Simulation summary

Cu (111), bare, reaction HfCp2Me2 → Hf(C5H5)2Me* + Me* (HfCp2Me2 = bis(cyclopentadienyl)dimethylhafnium) at a full inhibitor layer of butanethiol (bound by BuSH → C4H9S* + ½ H2; 6.1 per nm²), less one molecule per cell,, supercell area 1.48 nm², p_gas = 10 Pa by transition-state theory on rev-vdW-DF2//r²SCAN+rVV10 (remark: not checked against measurements; from a constrained structure, not a true saddle; with estimated vibrations) → log10[k(250 °C)/s⁻¹] for the adsorbed precursor state reacting -26.7
amorphous Al2O3 with 7.2 OH per nm², carrying the product of Ru(chd)(CO)3 → Ru(chd)(CO)2* + CO, reaction Ru(chd)(CO)2* + H2 → RuH(CO)2(chd·H)* (and then RuC8H10O2 leaves to the gas), 1.11 nm² cell, gas at 10 Pa by transition-state theory on HSE06-D3(BJ)//r²SCAN+rVV10 (remark: not checked against measurements; one patch of a glass that a learned potential made; the saddle covers only part of the step; the saddle may be that of another motion; the slab has a lower form; with estimated vibrations) → log10[k(250 °C)/s⁻¹] for the adsorbed precursor state reacting 4.8
W (110), bare, reaction Mo(cht)(CO)3 → C10H7MoO3* + H* (by C-H scission; Mo(cht)(CO)3 = tricarbonyl(cycloheptatriene)molybdenum) at a full inhibitor layer of butylphosphonic acid (bound by BuPO3H2 → PC4H10O3* + ½ H2; 5.4 per nm²), supercell area 1.48 nm², p_gas = 10 Pa by transition-state theory on r²SCAN+rVV10 (remark: not checked against measurements; a surface atom is drawn up, over an unknown barrier; from a constrained structure, not a true saddle; the inhibitors move aside, over an unknown barrier; with estimated vibrations) → log10[k(250 °C)/s⁻¹] for the adsorbed precursor state reacting -81.9
Ru (10-10), bare, reaction MoO2Cl2 → MoO2Cl* + Cl* at a full inhibitor layer of aniline (bound by aniline → C6H6N* + ½ H2; 3.3 per nm²), supercell area 0.92 nm², p_gas = 10 Pa by transition-state theory on optB88-vdW//r²SCAN+rVV10 (remark: not checked against measurements; an unconfirmed saddle; its electronic state is in doubt; r2SCAN+rVV10's magnetism here may be an artefact; the inhibitors move aside, over an unknown barrier; with estimated vibrations) → log10[k(400 °C)/s⁻¹] for the adsorbed precursor state reacting 4.7
Si0.5Ge0.5(100)-(2×1) with the dangling bond of each dimer atom saturated by one H, reaction MoOCl4 → MoOCl3* + Cl* (opening one of the surface's Si-Ge bonds), supercell area 1.22 nm², p_gas = 10 Pa by transition-state theory on HSE06-D3(BJ)//r²SCAN+rVV10 (remark: r2SCAN+rVV10 missed its lab check on sticking probabilities; a lower path may exist; a spin crossing wasn't calculated; a structure isn't fully relaxed; an electron probably moves on adsorption; its electronic state is in doubt; one random arrangement of the alloy; other bonds change too; with estimated vibrations) → log10[k(250 °C)/s⁻¹] for the adsorbed precursor state reacting 4.5
OH-terminated disordered RuO2 layer on Ru(0001) at 3.8 OH/nm², modelling native ruthenium oxide, reaction O-H* + Ru(EtCp)2 → O-Ru(EtCp)* + EtCpH (Ru(EtCp)2 = bis(ethylcyclopentadienyl)ruthenium), supercell area 1.57 nm², p_gas = 10 Pa by transition-state theory on optB88-vdW//r²SCAN+rVV10 (remark: r2SCAN+rVV10 missed its lab check on sticking probabilities; a lower path may exist; an upper limit; its electronic state is in doubt; one patch of a glass that a learned potential made; with estimated vibrations) → log10[k(250 °C)/s⁻¹] for the adsorbed precursor state reacting -0.6
α-cristobalite SiO2(101) with 4.9 NH2 per nm², reaction N-H* + MoOCl4 → N-MoCl4(OH)*, 1.63 nm² cell, gas at 10 Pa by transition-state theory on rev-vdW-DF2//r²SCAN+rVV10 (remark: this method missed its lab check on sticking probabilities; other bonds change too; the saddle may be that of another motion; the slab has a lower form; the surface is metastable, as it has a lower form; with estimated vibrations) → log10[k(250 °C)/s⁻¹] for the adsorbed precursor state reacting -0.9
amorphous HfO2 with 6.7 OH per nm², reaction [C4H9S]* + ZnEt2 → Et* + [C4H9S]ZnEt (ZnEt2 = diethylzinc) at a full inhibitor layer of butanethiol (bound by BuSH + OH* → C4H9S* + H2O; 3.3 per nm²), less one molecule per cell,, 1.19 nm² cell, gas at 10 Pa by transition-state theory on optB88-vdW//r²SCAN+rVV10 (remark: not checked against measurements; one patch of a glass that a learned potential made; with estimated vibrations) → log10[k(250 °C)/s⁻¹] for the adsorbed precursor state reacting 2.7
model native oxide of Mo: a-MoO3, 4.1 OH nm⁻², reaction C4H12NOSi* + H2O → C4H13NOSi + OH* at a full inhibitor layer of bis(dimethylamino)dimethylsilane (bound by SiMe2(NMe2)2 + H* → SiC4H12N* + C2H7N; 2.0 per nm²), supercell area 1.46 nm², p_gas = 10 Pa by transition-state theory on optB88-vdW//r²SCAN+rVV10 (remark: r2SCAN+rVV10 missed its lab check on layers' densities and losses; from a constrained structure, not a true saddle; one patch of a glass that a learned potential made; with estimated vibrations) → log10[k(250 °C)/s⁻¹] for the adsorbed precursor state reacting 1.6
bare cubic TaN(100), distorted, reaction Hf(NMe2)4 → Hf(NMe2)3* + NMe2* (Hf(NMe2)4 = tetrakis(dimethylamido)hafnium) at a full inhibitor layer of aniline (bound by aniline → C6H6N* + ½ H2; 3.9 per nm²), less one molecule per cell,, 1.54 nm² cell, gas at 10 Pa by transition-state theory on optB88-vdW//r²SCAN+rVV10 (remark: not checked against measurements; a structure isn't fully relaxed; an upper limit; from a constrained structure, not a true saddle; its electronic state is in doubt; the ideal slab's distortion is peculiar to this cell; the true top may be higher; with estimated vibrations) → log10[k(250 °C)/s⁻¹] for the adsorbed precursor state reacting -22.7
hydroxylated monoclinic ZrO2(-111) with 4.5 bridging OH nm⁻², reaction [C6H6N]* + Zr(NMe2)4 → NMe2* + [C6H6N]Zr(NMe2)3* (Zr(NMe2)4 = tetrakis(dimethylamido)zirconium) at a full inhibitor layer of aniline (bound by aniline + OH* → C6H6N* + H2O; 2.3 per nm²), supercell area 1.33 nm², p_gas = 10 Pa by transition-state theory on ωB97M-V//r²SCAN+rVV10 (remark: not checked against measurements; from a constrained structure, not a true saddle; the top lies beyond the product, and no barrier on the way was located; with estimated vibrations) → log10[k(250 °C)/s⁻¹] for the adsorbed precursor state reacting 4.8
4H-SiC(0001), with one H on each top Si atom, reaction Si-H* + Ru(PhEt)(Et-chd) → Si-Ru(PhEt)(Et-chd·H)* (Ru(PhEt)(Et-chd) = (1-ethyl-1,4-cyclohexadiene)(ethylbenzene)ruthenium), 0.98 nm² cell, gas at 10 Pa by transition-state theory on optB88-vdW//r²SCAN+rVV10 (remark: r2SCAN+rVV10 missed its lab check on sticking probabilities; a lower path may exist; crowded by its periodic images; its electronic state is in doubt; on the hexagonally stacked one of this polytype's two terraces; the path was followed in a higher electronic state; the saddle may be that of another motion; with estimated vibrations) → log10[k(250 °C)/s⁻¹] for the adsorbed precursor state reacting -15.8
(0001) surface of wurtzite CoO bearing 5.7 bridging OH groups per square nanometre, representing cobalt native oxide, reaction O-H* + Ru(EtCp)2 → O-Ru(EtCp)* + EtCpH (Ru(EtCp)2 = bis(ethylcyclopentadienyl)ruthenium) at a full inhibitor layer of (dimethylamino)trimethylsilane (bound by SiMe3(NMe2) + H* → SiC3H9* + C2H7N; 2.8 per nm²), supercell area 1.40 nm², p_gas = 10 Pa by transition-state theory on HSE06-D3(BJ)//r²SCAN+rVV10 (remark: not checked against measurements; from a constrained structure, not a true saddle; with estimated vibrations) → log10[k(250 °C)/s⁻¹] for the adsorbed precursor state reacting -44.3
clean TiN(100) surface, reaction RuO4 → RuO3* + O* at a full inhibitor layer of 1-hexyne (bound by BuCCH → C6H9* + ½ H2; 5.6 per nm²), supercell area 1.78 nm², p_gas = 10 Pa by transition-state theory on optB88-vdW//r²SCAN+rVV10 (remark: not checked against measurements; a surface atom is drawn up, over an unknown barrier; from a constrained structure, not a true saddle; its electronic state is in doubt; the adsorbed precursor is ionized, so this holds only at about one per cell; the inhibitors move aside, over an unknown barrier; the top may be a constrained point on the way into the layer; the top of the way in, as none of the reaction's own was located; with estimated vibrations) → log10[k(250 °C)/s⁻¹] for the adsorbed precursor state reacting 8.6
amorphous WO3 with 4.1 OH per nm² (a model of tungsten's native oxide), reaction O-[C5H13O2Si]* + MoO2Cl2 → O-MoO2Cl* + [C5H13O2Si]Cl at a full inhibitor layer of trimethoxy(propyl)silane (bound by Si(nPr)(OMe)3 + H* → SiC5H13O2* + CH4O; 2.0 per nm²), 1.46 nm² cell, gas at 10 Pa by transition-state theory on HSE06-D3(BJ)//r²SCAN+rVV10 (remark: not checked against measurements; an unconfirmed saddle; one patch of a glass that a learned potential made; with estimated vibrations) → log10[k(400 °C)/s⁻¹] for the adsorbed precursor state reacting -0.5
amorphous Ta2O5 with 4.7 OH per nm², carrying the product of O-H* + Ru(dmpd)2 → O-Ru(dmpd)* + Hdmpd, reaction Ru(dmpd)* + H2 → RuH(dmpd)* + H* (with that H on an atom that held the fragment), 1.27 nm² cell, gas at 10 Pa by transition-state theory on HSE06-D3(BJ)//r²SCAN+rVV10 (remark: not checked against measurements; a lower path may exist; an unconfirmed saddle; one patch of a glass that a learned potential made; the adsorbed and transition states count from slightly different forms of the surface; the precursor's own reaction is doubtful; the slab has a lower form; with estimated vibrations) → log10[k(250 °C)/s⁻¹] for the adsorbed precursor state reacting 2.4
bare WC(0001), ending in W, reaction Hf(NEtMe)4 → Hf(NEtMe)3* + NEtMe* (Hf(NEtMe)4 = tetrakis(ethylmethylamido)hafnium), 0.88 nm² cell, gas at 10 Pa by transition-state theory on rev-vdW-DF2//r²SCAN+rVV10 (remark: this method missed its lab check on sticking probabilities; a lower, reacted state exists; crowded by its periodic images; with estimated vibrations) → log10[k(250 °C)/s⁻¹] for the adsorbed precursor state reacting 4.6
bare Mo(110), reaction Ru(tmm)(CO)3 → Ru(tmm)(CO)3* (between the inhibitors; Ru(tmm)(CO)3 = tricarbonyl(trimethylenemethane)ruthenium) at a full inhibitor layer of bis(dimethylamino)dimethylsilane (bound by SiMe2(NMe2)2 → SiC6H17N2* + ½ H2; 2.0 per nm²), 1.54 nm² cell, gas at 10 Pa by transition-state theory on r²SCAN+rVV10 (remark: not checked against measurements; from a constrained structure, not a true saddle; the inhibitors move aside, over an unknown barrier; the top may be a constrained point on the way into the layer; with estimated vibrations) → log10[k(250 °C)/s⁻¹] for the adsorbed precursor state reacting 10.2
Co (0001), bare, reaction MoO2Cl2 → MoOCl2* + O* at a full inhibitor layer of butylphosphonic acid (bound by BuPO3H2 → PC4H10O3* + ½ H2; 5.4 per nm²), less one molecule per cell,, supercell area 1.47 nm², p_gas = 10 Pa by transition-state theory on optB88-vdW//r²SCAN+rVV10 (remark: not checked against measurements; from a constrained structure, not a true saddle; the inhibitors move aside, over an unknown barrier; the top may be a constrained point on the way into the layer; with estimated vibrations) → log10[k(400 °C)/s⁻¹] for the adsorbed precursor state reacting 4.3